[DFT-HSE06] diamond cubic Si (space group Fd-3m), Au on Si's site next to Se on Si's site, charge 0, spin 1/2, about Cs symmetry, nucleus: Si with 4 Si at 2.32 to 2.36 Å, 3.84 Å from the atom with the most spin, mean of 2 alike (remark: sensitive to the k-mesh): site spin magnetisation (Voronoi-cell integration) = 0.018 electrons, integrated s spin density inside the atomic PAW sphere = 0.002 electrons, l = 1 component of the spin population in the atom's PAW sphere = 0.007 electrons